Computed values

We ran RPA@PBEsol on B2 RhMn (remark: doubtful: it includes the strain energy of another functional's geometry) and found that its heat of formation is -0.32 eV per atom.
When Co2Ti2SiGe (space group P21/m, #11) (m/n superlattice, m = 2, n = 2) is calculated with PBEsol, the heat of formation is -0.79 eV per atom.
We ran rVV10 on SiGeSe2S2 (space group P1) (1 + 1 superlattice) and found that its heat of formation is -0.43 eV per atom.
When Cu2Ir4TiZr (space group P4/mmm, #123) (m/n superlattice, m = 2, n = 2) is calculated with r²SCAN, the heat of formation is -0.59 eV per atom.
When PtNiSrGe (space group P2/c, #13) (m/n superlattice, m = 2, n = 2) is calculated with SOGGA (remark: doubtful: it includes the strain energy of another functional's geometry), the heat of formation is -0.53 eV per atom.
When BeMgCa2Sb2H2 (space group P3m1, #156) (m/n superlattice, m = 2, n = 2) is calculated with BLYP (remark: doubtful: it includes the strain energy of another functional's geometry), the heat of formation is -0.57 eV per atom.
When BaKSb (space group P63/mmc, #194) is calculated with PBEsol, the heat of formation is -0.83 eV per atom.
When SnSe2 (space group I-42d) is calculated with r²SCAN, the heat of formation is -0.38 eV per atom. Experiment gives SnSe2 (P-3m1) a formation enthalpy of -124.7 kJ/mol (298 K).